Simulation summary

| Compound | System | Theory | Remark | Mean energy of the minority-spin V d level in the conduction band above the valence band edge [eV] | Bottom of the minority-spin V d level in the conduction band above the valence band edge [eV] | E$_{top}$(V d, minority spin, in CB) − E$_{VBM}$ [eV] | Fractional occupation of the conduction-band V d level in the minority spin channel [%] | Fraction of the minority-spin V d conduction-band state localized on V [%] |
|---|---|---|---|---|---|---|---|---|
| F-43m phase of SiGe with V-for-Ge substitution at 6.25% of the Ge positions (doping level 1.5×10²¹ cm⁻³) | chemically ordered alloy, periodic neutral impurities, r2SCAN lattice of the undoped host, spin-orbit coupling neglected | r2SCAN meta-GGA | not checked against measurements | 1.92 | 0.89 | 2.57 | 0.0 | 43 |